Within r²SCAN, SnZr2HfO8 in P-42m, no. 111 is found to have a compression modulus of 231 GPa. Within PET-OMAD-S (machine-learned potential), In5Al2P5Sb2 in R3m is found to have a compression modulus of 60 GPa. Within r²SCAN, AuCu2Pt2Ba in Cccm, no. 66 is found to have a compression modulus of 113 GPa. Within r²SCAN, GdPd2Ga2Si in Cmmm is found to have a compression modulus of 130 GPa.